Simulation summary

SrLaIn$_{4}$ [P-6m2]
functional: r2SCAN
ρ: 6.34 g cm⁻³
energy relative to the most stable decomposition products: 35 meV atom⁻¹
cohesive energy E$_{c}$: 3.16 eV per atom
total density of states (TDOS) at E$_{F}$: 0.51 per eV per atom

Cs$_{2}$SbH [I4mm]
functional: r²SCAN+rVV10
total magnetic moment per atom: 0.00 μ_B/atom